Calculated properties

TiN(001)/a-SiO2/TiN(001) stack with 1.7 extra O atoms per nm², O atom (bonded to 1 Si at 1.62 Å and 1 Ti at 1.88 Å with an angle of 95°; bonded to the added Ti; 4.0 Å into the amorphous SiO2 from the electrode's outer plane) at Ti on Si's site (2.1 Å into the amorphous SiO2 from the electrode's outer plane) in a stack; r2SCAN ΔSCF (remark: atoms' shifts narrowly missed their lab check; one small model of the interface; the shift's zero is unsure by a few tenths of an eV); O 1s XPS peak shift toward higher binding energy relative to the mean line of defect-free a-SiO2 at 3–5.5 Å from the metal -2.23 eV
a-In-Ga-O (cation ratio In:Ga = 1:2), O atom (neighbours Ga at 1.92 Å (which has 4 O), Ga at 1.95 Å (4 O), Ga at 2.03 Å (5 O), In at 2.59 Å (6 O); 3.77 Å from the defect) at interstitial H (charge -1; as H on metal; nearest metals Ga at 1.5 Å, In at 2.7 Å, Ga at 2.8 Å, Ga at 3.5 Å and Ga at 3.6 Å); HSE06 ΔSCF on r2SCAN geometries (remark: not checked against measurements; a learned potential made the glass; usually not the lowest form at this charge; includes a lasting rearrangement of the glass; without the cell's charged background, about 0.2 eV higher per unit of positive charge); ΔBE(O 1s) relative to the O mean in the defect-free film 0.79 eV
Si(001)-supported HfO2/SiO2 containing La dopants, O atom (bonded to 2 Si at 1.64 to 1.65 Å with an angle of 144°; 2.0 Å from the defect's centre; 0.1 Å into the Si from the Si/SiO2 interface at the channel's upper face) at a Si dangling bond (backed by two Si and one O) with added F (charge 0; 0.1 Å into the amorphous SiO2 from the Si/SiO2 interface at the channel's upper face) in a stack; HSE06 ΔSCF (remark: atoms' shifts narrowly missed their lab check; one small model of the interface; includes this model's interface dipole); O 1s BE shift vs. the mean BE inside defect-free a-SiO2 on the channel's top surface -0.97 eV
(111) face of TiN with NH filling all positions of the missing next nitrogen layer, O atom (in HO2; bonded to O, and to Ti of the surface) of reacted O3 (split into HO2 (with H from the slab, on Ti) and O (on Ti)), at a coverage of 1.08/nm²; RPBE ΔSCF on r2SCAN+rVV10 geometries (remark: not checked against measurements; an idealized termination; other products may be lower); core-level O 1s binding-energy shift (relative to O bonded to 2 O in gaseous O3, after adding the adsorbate-free surface's work function) -13.79 eV